Compound; Case; Theory; Remark; Surface segregation energy, substitutional solute in bulk Ru to the Ru fracture surface, negative if bound [eV]
Al at the coincidence interface of Ru(0001) with Ti-terminated TiN(111); one solute atom per 1.01 nm², matched at 16:13 surface cells, rotated by 13.9°, TiN strained by 0.3% and 0.3%; r²SCAN; "not checked against measurements; an idealized interface, with no sites tried inside the TiN; the conductor would break within itself first"; -1.03